Calculated properties

We ran r2SCAN, harmonic on Cd3Sb2O8 (I41/a, No. 88) and found that its lowest zone-centre optical mode frequency calculated with r2SCAN (negative if imaginary) is 57 cm⁻¹, its highest zone-centre mode frequency from r²SCAN, neglecting LO–TO splitting is 760 cm⁻¹, its ω_min at cell-doubling q-points (r2SCAN, negative if imaginary) is 44 cm⁻¹, its most negative vibrational frequency with the r2SCAN meta-GGA (0 if all frequencies are real) is 0 cm⁻¹, its max. phonon freq. (r2SCAN) is 760 cm⁻¹ and its r²SCAN mean phonon frequency is 331 cm⁻¹.

When GaHgDy (P63mc, No. 186) is calculated with r2SCAN, harmonic, the lowest zone-centre optical mode frequency calculated with r2SCAN (negative if imaginary) is 74 cm⁻¹, the highest zone-centre mode frequency from r²SCAN, neglecting LO–TO splitting is 181 cm⁻¹, the ω_min at cell-doubling q-points (r2SCAN, negative if imaginary) is 47 cm⁻¹, the most negative vibrational frequency with the r2SCAN meta-GGA (0 if all frequencies are real) is 0 cm⁻¹, the max. phonon freq. (r2SCAN) is 189 cm⁻¹ and the r²SCAN mean phonon frequency is 110 cm⁻¹.

When Cu3SeS2 (Imm2, No. 44) is calculated with r2SCAN, harmonic, the lowest zone-centre optical mode frequency calculated with r2SCAN (negative if imaginary) is 71 cm⁻¹, the highest zone-centre mode frequency from r²SCAN, neglecting LO–TO splitting is 317 cm⁻¹, the ω_min at cell-doubling q-points (r2SCAN, negative if imaginary) is 39 cm⁻¹, the most negative vibrational frequency with the r2SCAN meta-GGA (0 if all frequencies are real) is 0 cm⁻¹, the max. phonon freq. (r2SCAN) is 321 cm⁻¹ and the r²SCAN mean phonon frequency is 184 cm⁻¹.

When Be2TiC2 (P-3m1, No. 164) (at: M) is calculated with r2SCAN, harmonic, the lowest zone-centre optical mode frequency calculated with r2SCAN (negative if imaginary) is 297 cm⁻¹, the highest zone-centre mode frequency from r²SCAN, neglecting LO–TO splitting is 759 cm⁻¹, the ω_min at cell-doubling q-points (r2SCAN, negative if imaginary) is 179 cm⁻¹, the most negative vibrational frequency with the r2SCAN meta-GGA (0 if all frequencies are real) is 0 cm⁻¹, the max. phonon freq. (r2SCAN) is 811 cm⁻¹ and the r²SCAN mean phonon frequency is 544 cm⁻¹.

We ran r2SCAN, harmonic on Zn4CuCa (P-6m2, No. 187) (element: Zn) and found that its lowest zone-centre optical mode frequency calculated with r2SCAN (negative if imaginary) is 93 cm⁻¹, its highest zone-centre mode frequency from r²SCAN, neglecting LO–TO splitting is 234 cm⁻¹, its ω_min at cell-doubling q-points (r2SCAN, negative if imaginary) is 50 cm⁻¹, its most negative vibrational frequency with the r2SCAN meta-GGA (0 if all frequencies are real) is 0 cm⁻¹, its max. phonon freq. (r2SCAN) is 260 cm⁻¹ and its r²SCAN mean phonon frequency is 140 cm⁻¹.

We ran r2SCAN, harmonic on SnOF2 (C2/c, No. 15) (element: Sn) and found that its lowest zone-centre optical mode frequency calculated with r2SCAN (negative if imaginary) is 140 cm⁻¹, its highest zone-centre mode frequency from r²SCAN, neglecting LO–TO splitting is 859 cm⁻¹, its ω_min at cell-doubling q-points (r2SCAN, negative if imaginary) is 47 cm⁻¹, its most negative vibrational frequency with the r2SCAN meta-GGA (0 if all frequencies are real) is 0 cm⁻¹, its max. phonon freq. (r2SCAN) is 939 cm⁻¹ and its r²SCAN mean phonon frequency is 316 cm⁻¹.

We ran r2SCAN+rVV10, harmonic on CuAg7I8 (F-43m, No. 216) (element: Ag) and found that its lowest zone-centre optical mode frequency calculated with r2SCAN (negative if imaginary) is 11 cm⁻¹, its highest zone-centre mode frequency from r²SCAN, neglecting LO–TO splitting is 129 cm⁻¹, its ω_min at cell-doubling q-points (r2SCAN, negative if imaginary) is 12 cm⁻¹, its most negative vibrational frequency with the r2SCAN meta-GGA (0 if all frequencies are real) is 0 cm⁻¹, its max. phonon freq. (r2SCAN) is 135 cm⁻¹ and its r²SCAN mean phonon frequency is 80 cm⁻¹.

When Ta2Sc5B12 (Immm, No. 71) is calculated with r2SCAN, harmonic, the lowest zone-centre optical mode frequency calculated with r2SCAN (negative if imaginary) is 104 cm⁻¹, the highest zone-centre mode frequency from r²SCAN, neglecting LO–TO splitting is 815 cm⁻¹, the ω_min at cell-doubling q-points (r2SCAN, negative if imaginary) is 46 cm⁻¹, the most negative vibrational frequency with the r2SCAN meta-GGA (0 if all frequencies are real) is 0 cm⁻¹, the max. phonon freq. (r2SCAN) is 815 cm⁻¹ and the r²SCAN mean phonon frequency is 470 cm⁻¹.

We ran r2SCAN+rVV10, harmonic on CsSn2I5 (C2/m) and found that its lowest zone-centre optical mode frequency calculated with r2SCAN (negative if imaginary) is 21 cm⁻¹, its highest zone-centre mode frequency from r²SCAN, neglecting LO–TO splitting is 111 cm⁻¹, its ω_min at cell-doubling q-points (r2SCAN, negative if imaginary) is -10 cm⁻¹, its most negative vibrational frequency with the r2SCAN meta-GGA (0 if all frequencies are real) is -10 cm⁻¹ and its max. phonon freq. (r2SCAN) is 152 cm⁻¹.

We ran r2SCAN, harmonic on CaZr2O2N2 (R-3m) and found that its lowest zone-centre optical mode frequency calculated with r2SCAN (negative if imaginary) is 122 cm⁻¹, its highest zone-centre mode frequency from r²SCAN, neglecting LO–TO splitting is 765 cm⁻¹, its ω_min at cell-doubling q-points (r2SCAN, negative if imaginary) is 58 cm⁻¹, its most negative vibrational frequency with the r2SCAN meta-GGA (0 if all frequencies are real) is 0 cm⁻¹, its max. phonon freq. (r2SCAN) is 775 cm⁻¹ and its r²SCAN mean phonon frequency is 354 cm⁻¹.

We ran r2SCAN, harmonic on trititanium pentoxide (Ti3O5) (C2/m, No. 12) and found that its lowest zone-centre optical mode frequency calculated with r2SCAN (negative if imaginary) is 199 cm⁻¹, its highest zone-centre mode frequency from r²SCAN, neglecting LO–TO splitting is 670 cm⁻¹, its ω_min at cell-doubling q-points (r2SCAN, negative if imaginary) is -15 cm⁻¹, its most negative vibrational frequency with the r2SCAN meta-GGA (0 if all frequencies are real) is -15 cm⁻¹ and its max. phonon freq. (r2SCAN) is 687 cm⁻¹.

We ran r2SCAN+rVV10, harmonic on SrLi2SiTe4 (I-42m, No. 121) and found that its lowest zone-centre optical mode frequency calculated with r2SCAN (negative if imaginary) is 53 cm⁻¹, its highest zone-centre mode frequency from r²SCAN, neglecting LO–TO splitting is 358 cm⁻¹, its ω_min at cell-doubling q-points (r2SCAN, negative if imaginary) is 41 cm⁻¹, its most negative vibrational frequency with the r2SCAN meta-GGA (0 if all frequencies are real) is 0 cm⁻¹, its max. phonon freq. (r2SCAN) is 393 cm⁻¹ and its r²SCAN mean phonon frequency is 165 cm⁻¹.